{"compound": "intermetallic Hf5Pt3", "space_group": "P-4m2", "system": "+1% uniaxial deformation along [001]", "method": "PET-MAD-S 1.6 (machine-learned potential)", "volume [Å³/atom]": 18.6}
{"compound": "TiSTe", "space_group": "P-3m1", "method": "optB88-vdW", "remark": "without LO-TO splitting", "top zone-centre optical mode [cm-1]": 335}
{"compound": "TiSi2C3", "space_group": "Imm2", "method": "PBEsol", "shear modulus (VRH average) [GPa]": 83.55, "VRH Young's modulus [GPa]": 220.0, "Poisson's ratio ν_H in the Hill approximation": 0.316, "v_L (polycrystal) [km/s]": 9.471, "polycrystalline shear wave velocity [km/s]": 4.909}
{"compound": "BaB2GeO6", "space_group": "R-3", "method": "PBEsol", "ε_s": 10.6}